Calculated properties

Si–C cleavage reaction Si(OH)F2–CH3 + 2 HF in water (cluster model of low-k OSG), extra explicit H2O: 3, etchant: 1 mol/L, preassociated, mechanism: associative
functional: LC-ωPBE-D3(BJ)/SMD//B3LYP-D4
remark: this method missed its lab check; a structure keeps a stray imaginary mode
Gibbs energy of the first transition state relative to the separated reactants (2 Si-F bonds form and 3 H transfers, 25 °C): 140.9 kJ/mol

aqueous [Sb(C2H4NO2)2(OH)(H2O)], distorted pentagonal pyramidal, singlet, ligand bound by 2 amine N and 2 carboxyl O; ligand, in any protonation state: glycinate
functional: ωB97M-V/SMD//B3LYP-D4 with no outer waters
E_HOMO: -9.232 eV
LUMO level (possibly a diffuse orbital): 0.829 eV
ΔE_solv (continuum model): -227.5 kJ/mol
μ: 15.08 D